Compound & Symmetry & Case & Method & Remark & Result \\
\hline
rhombohedral lanthanum aluminate & R$\bar{3}$c, #167 & N incorporated on the O sublattice paired with Si incorporated on the Al sublattice & HSE06 hybrid DFT & - & metastable (4+/3+) transition level above the valence band 1.46 eV; metastable (4+/3+) transition level below the conduction band 4.00 eV; metastable (3+/2+) triple donor level above the valence band 1.17 eV; metastable (3+/2+) triple donor level below the conduction band 4.29 eV; metastable (2+/1+) double donor level above the valence band 1.16 eV; metastable (2+/1+) double donor level below the conduction band 4.30 eV \\
α-quartz GeO2 & P3121 & P on Ge's site next to interstitial H & r2SCAN meta-GGA & the host may rearrange around P_Ge–H_i(0) & metastable (1+/0) donor level above the valence band 2.62 eV \\
low quartz (silica) & - & F incorporated on the O sublattice paired with N incorporated on the O sublattice & HSE06 hybrid DFT & F_O–N_O(0) is lower with its parts further apart; F_O–N_O(-1) is lower with its parts further apart & metastable (0/1-) acceptor level above the valence band 7.20 eV; metastable (0/1-) acceptor level below the conduction band 0.61 eV \\
monoclinic gallium oxide & - & Ge incorporated on the Ga sublattice paired with a missing O atom & HSE06 hybrid DFT & Ge_Ga–v_O(+3) is lower with its parts further apart & metastable (3+/2+) triple donor level above the valence band 2.80 eV; metastable (3+/2+) triple donor level below the conduction band 1.40 eV \\